Formula	Functional	Remark	Result
CaSe(100) (Fm-3m)/BaHfN2(001) (P4/nmm) interface	r2SCAN+rVV10	-	work of separation 0.982 J/m²; shortest distance across 2.85 Å; interface dipole 2.52 eV
ZnS(110) (F-43m)/RuAs2(010) (Pnnm) interface	r2SCAN+rVV10	-	work of separation 1.25 J/m²; shortest distance across 2.44 Å; interface dipole 0.308 eV
Ta2GaC(0001) (P6_3/mmc)/TiN(100) (Fm-3m) interface	r2SCAN+rVV10	-	work of separation 2.89 J/m²; shortest distance across 2.19 Å; contact potential 2.35 eV
two-layer AlTe	r2SCAN+rVV10	this method failed a lab check: work of separation	work of separation 0.218 J/m²